Calculated properties

Q: What does r2SCAN+rVV10 give for YH2IO6 in P21/c?
A: The calculated density is 4.58 g/cm3, the E_hull (compound itself excluded from the hull) is 48 meV atom⁻¹ and the cohesive energy is 4.22 eV per atom.

Task: estimate the r²SCAN result for Al5N4 in P3m1.
Answer: calculated density 3.03 g/cm3, E_hull (compound itself excluded from the hull) 151 meV atom⁻¹, cohesive energy 5.42 eV per atom and total DOS at the Fermi energy 0.08 per eV per atom